DFT results

a chemisorbed O atom on acac-modified Mo(110) (ligand density 1.7 nm⁻²) (1.75 nm² cell, acac: acetylacetonate) was studied in rev-vdW-DF2 (remark: the search may have missed a lower arrangement of the layer), where its shortest bond from adsorbate O to surface Mo equals 2.05 Å.